the Pt5Al(10-10) surface (#189) (8.3 Å thick film) was studied in TASK, where its work function equals 5.08 eV.

Within r2SCAN+rVV10, a F-for-O substitution (FO) in NiC4N2H8O4 (#12) (sublattice concentration 1/8) is found to have a length of lattice vector a of 7.464 angstrom, a lattice parameter b of 8.223 angstrom, a unit-cell parameter c of 5.396 angstrom, an avg. dopant–NN distance of 1.416 angstrom and a ΔV_atom/V_atom of 0.457 %.

Within PBEsol, a neutral Zr vacancy (VZr) in MgZr4N5 (#87) (supercell size: 30 atoms, reference: pure elements) is found to have a defect formation energy of 4.36 eV.

the Pd6CuGa5(001) surface (#10) (6.1 Å thick film) was studied in HSE12s, where its theoretical E_gap equals 0.00 eV.